Task: estimate the r²SCAN result for Nd$_3$IrO$_7$ (space group Pm).
Answer: electrons per atom (filled shells, Nd 5d) 1.2, band centre from the valence band top (filled shells, Nd 5d) -3.36 eV, electrons per atom (filled shells, Ir 5d) 6.3, band centre from the valence band top (filled shells, Ir 5d) -4.37 eV, electrons per atom (filled shells, O 2p) 4.9 and band centre from the valence band top (filled shells, O 2p) -3.11 eV